First-principles data

compound, space group, system, functional, remark, result
BaCaF2Cl2, P4mm, -1.6% uniaxial strain along [001], LDA, -, strain energy 0.887 meV per atom; stress along the uniaxial loading direction (positive for tension) -0.858 GPa
Pb2ZrTiO6, Pmm2, +1% uniaxial strain along [001], PBE, -, strain energy -0.020 meV per atom; stress along the uniaxial loading direction (positive for tension) 0.162 GPa
Yb2SO, P4/mmm, +2% biaxial strain parallel to (001), PBE, 4f levels left out, strain energy 8.519 meV per atom; ⟨σ∥⟩ (tension positive) 3.587 GPa
Ba2ZrTiO6, P4/mmm, -2.4% biaxial strain in the (100) plane, rigid-ion Morse (force field), -, strain energy 18.32 meV per atom; ⟨σ∥⟩ (tension positive) -9.236 GPa
ordered Ba0.5Sr0.5ZrO3, Amm2, -1.5% biaxial strain parallel to (010), PET-OMat-S (machine-learned potential), -, strain energy 5.982 meV per atom; ⟨σ∥⟩ (tension positive) -4.572 GPa
ordered Ge0.75Si0.25, P-6m2, -2% [0001] uniaxial strain, r²SCAN, -, strain energy 5.473 meV per atom; stress along the uniaxial loading direction (positive for tension) -3.892 GPa
SiC, P3m1, +2.4% biaxial strain parallel to (10-10), PBEsol, -, strain energy 19.14 meV per atom; ⟨σ∥⟩ (tension positive) 12.14 GPa
SbNbTe4, -, "sheet, +1% uniaxial strain in its plane, at right angles to a shortest lattice vector", PET-OMat-S (machine-learned potential), -, strain energy 0.275 meV per atom; uniaxial membrane stress (negative in compression) 0.215 N/m
SnTe, -, "2D sheet, uniaxially strained in-plane by -0.75%, normal to a shortest lattice vector", PBEsol, -, strain energy 0.301 meV per atom; uniaxial membrane stress (negative in compression) -0.257 N/m
FePt2Ni4, R-3m, -0.8% biaxial strain parallel to (0001), PET-OMat-S (machine-learned potential), -, strain energy 2.579 meV per atom; ⟨σ∥⟩ (tension positive) -4.186 GPa
IrNiGe2, Pmn21, -2% biaxial strain parallel to (001), PET-OMat-S (machine-learned potential), -, strain energy 8.697 meV per atom; ⟨σ∥⟩ (tension positive) -4.500 GPa
Ni2Cu3, C2/m, -1% uniaxial strain along [100], PBEsol, -, strain energy 0.949 meV per atom; stress along the uniaxial loading direction (positive for tension) -2.707 GPa
RuNiGe2, P4/mmm, shear strain of +1.8% between the [110] and [001] directions, PET-OMat-S (machine-learned potential), -, strain energy 0.397 meV per atom; shear stress 0.492 GPa
HfSSe, P3m1, -1.5% [1-100] uniaxial strain, PBE+D3(BJ), -, strain energy 2.112 meV per atom; stress along the uniaxial loading direction (positive for tension) -1.915 GPa
WC-type WN, -, +2% biaxial strain parallel to (0001), PBE, doubtful, strain energy 15.34 meV per atom
SrPbCl4, R-3m, "under uniaxial strain of +4.5% in the [11-20] direction, other dimensions fixed", LDA, -, strain energy 10.44 meV per atom; stress along the uniaxial loading direction (positive for tension) 2.701 GPa